Mg2Zn4S5Te [P3], neutral Zn vacancy (next to 3 S and 1 Te), 36-atom cell by r²SCAN => net spin moment of the cell 2 μB, largest spin moment on one atom 0.406 μB
orthorhombic AlCrZnS4 [Imma, No. 74], neutral Al_{Zn}, 28-atom supercell by vdW-DF-cx (remark: doubtful: the moment doesn't fit the electron count, so bands are partly filled on this k-mesh) => net spin moment of the cell 12.36 μB, largest spin moment on one atom 3.077 μB